First-principles data

ωB97X-D3(BJ) run on the transition state of the gas-phase protolysis MoCl4 + HI → MoCl3I + HCl, triplet path finished: H-Cl distance (forming bond) = 1.32 Å, H-Cl Mayer bond order (forming bond) = 0.84